Simulation summary

bare anatase TiO2(101), etch step *TiF + HF(g) → *TiF-F + H (on 1 O) (HF splitting its H-F bond; once the site has reacted with 1 HF), 1.16 nm² cell; r²SCAN+rVV10; r(Ti-F) at the TS, bond formed: 2.41 Å; r(F-H) at the TS, bond broken: 1.36 Å; lower bound on the magnitude of the transition-state imaginary frequency: 116 cm^-1
bare TiN(100), etch step *Ti + *NH2 + HF(g) → *Ti-F + NH3(g) (HF turning NH2 into NH3; once the site has reacted with 2 HF), 1.16 nm² cell; r²SCAN+rVV10 (remark: its electronic state is in doubt; the saddle covers only a later part of the step); r(Ti-F) at the TS, bond formed: 2.69 Å; r(N-H) at the TS, bond formed: 1.01 Å; r(F-H) at the TS, bond broken: 2.45 Å; N-Ti interatomic distance at the saddle point, shorter of two bonds the reaction breaks: 2.24 Å; N-Ti distance at the transition state, a bond that the reaction breaks, longer of two: 4.08 Å; lower bound on the magnitude of the transition-state imaginary frequency: 71 cm^-1